DFT results

Ag$_{6}$SeSF$_{2}$ (space group P1, No. 1), hole carriers
functional: r²SCAN + spin-orbit coupling
remark: The undoped crystal's own electrons and holes change the coefficient by 10 μV/K or more up to 10¹⁸ per cm³ at 600 K and up to 10¹⁹ at 900 K, and the second set's often at heavier doping and lower temperature too. Those values, of which some even have their sign reversed, hang on the gap, and on giving electrons and holes the same relaxation time. r2SCAN usually makes a gap too narrow. HSE06 gives these bands a gap of 1.28 eV
peak relaxation-time-normalized power factor at room temperature: 11 ×10¹⁰ W/(m K² s)
peak relaxation-time-normalized power factor at 600 K: 21 ×10¹⁰ W/(m K² s)
peak relaxation-time-normalized power factor at 900 K: 28 ×10¹⁰ W/(m K² s)

NO$_{3}$Br (space group P2$_{1}$2$_{1}$2$_{1}$, No. 19), hole carriers
functional: HSE06 + spin-orbit coupling
peak relaxation-time-normalized power factor at room temperature: 5.8 ×10¹⁰ W/(m K² s)
peak relaxation-time-normalized power factor at 600 K: 17 ×10¹⁰ W/(m K² s)
peak relaxation-time-normalized power factor at 900 K: 24 ×10¹⁰ W/(m K² s)

ordered BeGe$_{0.5}$Si$_{0.5}$N$_{2}$ (space group I-4, No. 82), hole carriers
functional: HSE06 + spin-orbit coupling
maximum PF/τ at room temperature with a Seebeck coefficient of at least 100 μV/K in magnitude: 27 ×10¹⁰ W/(m K² s)

Li$_{3}$TbBi$_{2}$ (space group P-3m1, No. 164), electrons as charge carriers
functional: HSE06 hybrid DFT
peak relaxation-time-normalized power factor at room temperature: 14 ×10¹⁰ W/(m K² s)
peak relaxation-time-normalized power factor at 600 K: 46 ×10¹⁰ W/(m K² s)
peak relaxation-time-normalized power factor at 900 K: 83 ×10¹⁰ W/(m K² s)